Within r2SCAN shifted to the HSE06 gap, LiSbO₃ in Pnna, No. 52 is found to have a refractive index at long wavelengths of 1.84, an electronic permittivity of 3.39, a refractive index at 589 nm of 1.87, a birefringence at long wavelengths of 0.078, a birefringence at 589 nm of 0.081 and a Abbe number of 43.

Rb₂(O₂)Br in C2/m, No. 12 was studied in r2SCAN+rVV10 shifted to the HSE06 gap, where its refractive index at long wavelengths equals 1.53, its electronic permittivity equals 2.35, its refractive index at 589 nm equals 1.55, its birefringence at long wavelengths equals 0.087, its birefringence at 589 nm equals 0.092 and its Abbe number equals 48.

Within r2SCAN+rVV10 shifted to the HSE06 gap, KCeBr₅ in C2/c, No. 15 is found to have a refractive index at long wavelengths of 1.98, an electronic permittivity of 3.94, a refractive index at 589 nm of 2.22, a birefringence at long wavelengths of 0.155, a birefringence at 589 nm of 0.226 and an onset of direct absorption at 1 per μm of 2.30 eV.

Within r2SCAN+rVV10 shifted to the HSE06 gap, Li₂BaCl₄ in I4̄2d, No. 122 is found to have a refractive index at long wavelengths of 1.67, an electronic permittivity of 2.77, a refractive index at 589 nm of 1.69, a birefringence at long wavelengths of 0.005, a birefringence at 589 nm of 0.006 and a Abbe number of 48.

In₁₀SnS₁₄ in Pm, No. 6 was studied in r2SCAN shifted to the HSE06 gap, where its refractive index at long wavelengths equals 2.76, its electronic permittivity equals 7.63, its refractive index at 589 nm equals 3.12, its birefringence at long wavelengths equals 0.068, its birefringence at 589 nm equals 0.141 and its onset of direct absorption at 1 per μm equals 1.88 eV.

Within r2SCAN shifted to the HSE06 gap, Y₂(CN₂)₃ in C2/m, No. 12 is found to have a refractive index at long wavelengths of 2.07, an electronic permittivity of 4.28, a refractive index at 589 nm of 2.13, a birefringence at long wavelengths of 0.757, a birefringence at 589 nm of 0.842 and a Abbe number of 23.

Li3SrTcN3 in R-3 was studied in r2SCAN shifted to the HSE06 gap, where its refractive index at long wavelengths equals 2.81, its electronic permittivity equals 7.89, its refractive index at 589 nm equals 3.02, its birefringence at long wavelengths equals 0.310, its birefringence at 589 nm equals 0.207 and its onset of direct absorption at 1 per μm equals 1.67 eV.

Within r2SCAN+rVV10 shifted to the HSE06 gap, Cs₃Mg₂HgCl₉ in P3̄m1, No. 164 is found to have a refractive index at long wavelengths of 1.79, an electronic permittivity of 3.19, a refractive index at 589 nm of 1.82, a birefringence at long wavelengths of 0.000, a birefringence at 589 nm of 0.001 and a Abbe number of 30.

Rb3LuSb2O6 in P-3m1 was studied in r2SCAN shifted to the HSE06 gap, where its refractive index at long wavelengths equals 1.87, its electronic permittivity equals 3.48, its refractive index at 589 nm equals 1.92, its birefringence at long wavelengths equals 0.072, its birefringence at 589 nm equals 0.088 and its Abbe number equals 22.

Within r2SCAN shifted to the HSE06 gap + SOC, BiMoO₄Br in C2/m, No. 12 is found to have a refractive index at long wavelengths of 2.21, an electronic permittivity of 4.88, a refractive index at 589 nm of 2.32, a birefringence at long wavelengths of 0.224, a birefringence at 589 nm of 0.271 and a Abbe number of 14.

RbMgAuSe₂ in Cmme, No. 67 was studied in r2SCAN+rVV10 shifted to the HSE06 gap, where its refractive index at long wavelengths equals 2.27, its electronic permittivity equals 5.16, its refractive index at 589 nm equals 2.40, its birefringence at long wavelengths equals 0.068, its birefringence at 589 nm equals 0.062 and its Abbe number equals 12.

Within r2SCAN+rVV10 shifted to the HSE06 gap, K₄AuICl₂ in P2/m, No. 10 is found to have a refractive index at long wavelengths of 1.79, an electronic permittivity of 3.19, a refractive index at 589 nm of 1.86, a birefringence at long wavelengths of 0.021, a birefringence at 589 nm of 0.039 and a Abbe number of 15.

Gd₂Mo₃O₁₂ in C2/c, No. 15 was studied in r2SCAN shifted to the HSE06 gap, where its refractive index at long wavelengths equals 2.12, its electronic permittivity equals 4.50, its refractive index at 589 nm equals 2.18, its birefringence at long wavelengths equals 0.091, its birefringence at 589 nm equals 0.101 and its Abbe number equals 26. When Gd2Mo3O12 (orthorhombic, class mm2, Pba2) is measured, the refractive index is 1.848 (single crystal, at 633 nm, in the basal plane, 300 K).

C₁₈H₂₀N₄O₈ in P1̄, No. 2 was studied in r2SCAN+rVV10 shifted to the HSE06 gap, where its refractive index at long wavelengths equals 1.75, its electronic permittivity equals 3.07, its refractive index at 589 nm equals 1.80, its birefringence at long wavelengths equals 0.384, its birefringence at 589 nm equals 0.449 and its Abbe number equals 19.

Within r2SCAN shifted to the HSE06 gap, KAlP4O12 in C2/m is found to have a refractive index at long wavelengths of 1.51, an electronic permittivity of 2.29, a refractive index at 589 nm of 1.52, a birefringence at long wavelengths of 0.013, a birefringence at 589 nm of 0.013 and a Abbe number of 87.

Within r2SCAN+rVV10 shifted to the HSE06 gap, PbGeS₃ in P2₁/c, No. 14 is found to have a refractive index at long wavelengths of 2.61, an electronic permittivity of 6.82, a refractive index at 589 nm of 2.80, a birefringence at long wavelengths of 0.048, a birefringence at 589 nm of 0.073 and a Abbe number of 11.

FeP₃O₉ in P1̄, No. 2 was studied in r2SCAN+U shifted to the HSE06 gap, where its refractive index at long wavelengths equals 1.69, its electronic permittivity equals 2.86, its refractive index at 589 nm equals 1.72, its birefringence at long wavelengths equals 0.097, its birefringence at 589 nm equals 0.125 and its Abbe number equals 25.

Within r2SCAN shifted to the HSE06 gap, AgInHfS₄ in Imma, No. 74 is found to have a refractive index at long wavelengths of 2.72, an electronic permittivity of 7.39, a refractive index at 589 nm of 3.12, a birefringence at long wavelengths of 0.108, a birefringence at 589 nm of 0.132 and an onset of direct absorption at 1 per μm of 1.79 eV.

Within r2SCAN shifted to the HSE06 gap, Na2AmAtO6 in R-3 is found to have a refractive index at long wavelengths of 2.74, an electronic permittivity of 7.49, a refractive index at 589 nm of 3.67, a birefringence at long wavelengths of 0.137, a birefringence at 589 nm of 1.128 and an onset of direct absorption at 1 per μm of 1.74 eV.

C₁₁H₁₄ClN₃O₂S in P1̄, No. 2 was studied in r2SCAN+rVV10 shifted to the HSE06 gap, where its refractive index at long wavelengths equals 1.80, its electronic permittivity equals 3.23, its refractive index at 589 nm equals 1.85, its birefringence at long wavelengths equals 0.436, its birefringence at 589 nm equals 0.511 and its Abbe number equals 20.

Within r2SCAN shifted to the HSE06 gap, Pm₂O₂(CO₃) in Cmcm, No. 63 is found to have a refractive index at long wavelengths of 1.85, an electronic permittivity of 3.44, a refractive index at 589 nm of 1.88, a birefringence at long wavelengths of 0.088, a birefringence at 589 nm of 0.093 and a Abbe number of 49.

Within r2SCAN+U shifted to the HSE06 gap, Fe₄Ti₂O₉ in P1̄, No. 2 is found to have a refractive index at long wavelengths of 2.45, an electronic permittivity of 5.98, a refractive index at 589 nm of 2.24, a birefringence at long wavelengths of 0.251, a birefringence at 589 nm of 0.494 and an onset of direct absorption at 1 per μm of 1.52 eV.

Sn2Si2O7 in P-1 was studied in r2SCAN shifted to the HSE06 gap, where its refractive index at long wavelengths equals 1.89, its electronic permittivity equals 3.56, its refractive index at 589 nm equals 1.93, its birefringence at long wavelengths equals 0.033, its birefringence at 589 nm equals 0.036 and its Abbe number equals 28.

Within r2SCAN shifted to the HSE06 gap, Fr₃AlF₆ in Fm3̄m, No. 225 is found to have a refractive index at long wavelengths of 1.55, an electronic permittivity of 2.39, a refractive index at 589 nm of 1.56, a Abbe number of 85, an onset of direct absorption at 1 per μm of 8.14 eV and a theoretical onset above band gap of 0.39 eV.

BeS in P63mc was studied in r2SCAN shifted to the HSE06 gap, where its refractive index at long wavelengths equals 2.22, its electronic permittivity equals 4.93, its refractive index at 589 nm equals 2.28, its birefringence at long wavelengths equals 0.004, its birefringence at 589 nm equals 0.004 and its Abbe number equals 33.

Ag₂MgSiS₄ in I4̄, No. 82 was studied in r2SCAN shifted to the HSE06 gap, where its refractive index at long wavelengths equals 2.27, its electronic permittivity equals 5.13, its refractive index at 589 nm equals 2.37, its birefringence at long wavelengths equals 0.053, its birefringence at 589 nm equals 0.061 and its Abbe number equals 17.

Within r2SCAN+U+rVV10 shifted to the HSE06 gap, Na₆TiI₈ in R3̄m, No. 166 is found to have a refractive index at long wavelengths of 1.87, an electronic permittivity of 3.51, a refractive index at 589 nm of 1.92, a Abbe number of 24, an onset of direct absorption at 1 per μm of 4.23 eV and a theoretical onset above band gap of 1.44 eV.

Within r2SCAN+rVV10 shifted to the HSE06 gap, Rb₂NaNpSe₄ in P2/m, No. 10 is found to have a refractive index at long wavelengths of 2.60, an electronic permittivity of 6.78, a refractive index at 589 nm of 2.44, a birefringence at long wavelengths of 0.496, a birefringence at 589 nm of 0.528 and an onset of direct absorption at 1 per μm of 1.04 eV.

Mg₃TeO₆ in R3̄, No. 148 was studied in r2SCAN shifted to the HSE06 gap, where its refractive index at long wavelengths equals 1.75, its electronic permittivity equals 3.05, its refractive index at 589 nm equals 1.77, its birefringence at long wavelengths equals 0.004, its birefringence at 589 nm equals 0.004 and its Abbe number equals 52.

Within r2SCAN shifted to the HSE06 gap, PtSc₇Cl₁₂ in R3̄, No. 148 is found to have a refractive index at long wavelengths of 2.53, an electronic permittivity of 6.39, a refractive index at 589 nm of 2.48, a birefringence at long wavelengths of 0.139, a birefringence at 589 nm of 1.217 and an onset of direct absorption at 1 per μm of 1.28 eV.

Within r2SCAN shifted to the HSE06 gap, ZnInGaSe₂S₂ in P1, No. 1 is found to have a refractive index at long wavelengths of 2.44, an electronic permittivity of 5.95, a refractive index at 589 nm of 2.61, a birefringence at long wavelengths of 0.022, a birefringence at 589 nm of 0.034 and an onset of direct absorption at 1 per μm of 2.62 eV.

Within r2SCAN+rVV10 shifted to the HSE06 gap, Na₃TaSe₃S in R3m, No. 160 is found to have a refractive index at long wavelengths of 1.76, an electronic permittivity of 3.11, a refractive index at 589 nm of 1.85, a birefringence at long wavelengths of 0.033, a birefringence at 589 nm of 0.048 and a Abbe number of 12.